Calculated properties

MACE-MPA-0 (machine-learned potential) run on Bi₃Sb₃Te₈ (No. 12) finished: GH = 17.35 GPa, Young's modulus (Voigt–Reuss–Hill average) = 44.03 GPa, highest Gamma-point phonon wavenumber of the calculated cell = 132.3 cm-1, mixing energy relative to Bi₃Te₄ and Sb₃Te₄ in the Cmmm structure = -3.596 meV/atom, Poisson's ratio (Voigt–Reuss–Hill average) = 0.269, polycrystalline longitudinal sound velocity = 2.849 km s⁻¹
PET-OMat-S (machine-learned potential) run on Sr₃Au₂Al₇ (No. 166) finished: GH = 37.49 GPa, Young's modulus (Voigt–Reuss–Hill average) = 92.21 GPa, Poisson's ratio (Voigt–Reuss–Hill average) = 0.230, polycrystalline longitudinal sound velocity = 4.483 km s⁻¹, vt (polycrystal) = 2.655 km s⁻¹, Debye characteristic temperature from elastic data = 312.5 K
PET-OMat-S (machine-learned potential) run on VCu₃O₆ (No. 36) finished: GH = 27.13 GPa, Young's modulus (Voigt–Reuss–Hill average) = 66.99 GPa, Poisson's ratio (Voigt–Reuss–Hill average) = 0.235, polycrystalline longitudinal sound velocity = 4.304 km s⁻¹, vt (polycrystal) = 2.534 km s⁻¹, Debye characteristic temperature from elastic data = 353.2 K
PET-OMat-S (machine-learned potential) run on Zn₂Cd₂S₃Se (No. 25) finished: GH = 23.34 GPa, Young's modulus (Voigt–Reuss–Hill average) = 61.56 GPa, Poisson's ratio (Voigt–Reuss–Hill average) = 0.319, polycrystalline longitudinal sound velocity = 4.363 km s⁻¹, vt (polycrystal) = 2.249 km s⁻¹, Debye characteristic temperature from elastic data = 260.4 K